Compound; Space group; Case; Functional; Remark; Result
Np2Se5; No. 137; -; TASK; doubtful: the k-mesh, or the interpolation on it, may be too coarse; net magnetic moment 1.0 μB per atom
HfGe2; No. 15; tantalum atom occupying a hafnium lattice site, sublattice concentration 1/10; DFT-r2SCAN; -; "lattice constant a 3.784 Å; lattice constant b 14.96 Å; lattice constant c 3.746 Å; mean distance from the doped site to its 10 nearest neighbours 2.844 Å; change in volume per atom -0.653 %"
Pb2CdS3; No. 71; (001) surface, 12.1 Å slab; LAK; -; ionization potential 4.8 eV
Mn2AlZn; No. 123; -; DFT-r2SCAN; -; volume 14 Å³ per atom
CaCo2P2; No. 154; ruthenium atom occupying a cobalt lattice site (site 2 of 2), sublattice concentration 1/12; DFT-r2SCAN; -; "lattice constant a 6.378 Å; lattice constant c 6.545 Å; mean distance from the doped site to its 4 nearest neighbours 2.245 Å; change in volume per atom 1.528 %"
Ti3TaSn2; No. 164; (10-10) surface, 12.1 Å slab; SevenNet-l3i5 (machine-learned potential); -; surface energy 1.3 J/m²
ordered Ba1.5Sr0.5Au3; No. 38; -; DFT-r2SCAN; -; formation energy -0.8 eV per atom
wurtzite GaAs; No. 186; bismuth atom occupying a gallium lattice site, sublattice concentration 1/18; DFT-r2SCAN; -; substitution energy 2.4 eV